At the one-shot HSE06 on r²SCAN+rVV10 orbitals and geometries level, a vacuum-separated Hf₀.₅Zr₀.₅O₂ (1̄01) slab containing 8 cation layers and constructed from the monoclinic structure (space group P21/c) (alternating Hf and Zr planes, 1 O per surface per 35 Å² cell replaced by 2 Cl each) (remark: not checked against measurements; the k-mesh can miss a band edge) shows an average ionization potential of the two surfaces of 9.06 eV, an electron affinity averaged over both surfaces of 4.14 eV and a calculated electronic band gap (counting any surface states) of 4.92 eV.